First-principles data

## clean (111)B surface of InAs with 2×2 reconstruction, neutral C atom on As's site, periodic surface cell, 1.92 nm²
RPBE//r2SCAN+rVV10 results
remark: r2SCAN+rVV10 missed its lab check
E_seg(5→adatom) (negative = favourable): -0.08 eV
segregation energy from the fifth atomic layer to an adatom-bearing site in the top atomic layer (negative if favorable): -0.05 eV
segregation energy from the fifth atomic layer to a threefold top-layer site (negative if favourable): 0.34 eV
total-energy difference E3 − E5 for segregation from the fifth to the third atomic layer: -0.27 eV